Simulation summary

HfTiAsSb (P3m1, no. 156), P3m1 ordered phase, 25% dissimilar pairs by r²SCAN => atomic volume 20.7 A^3/atom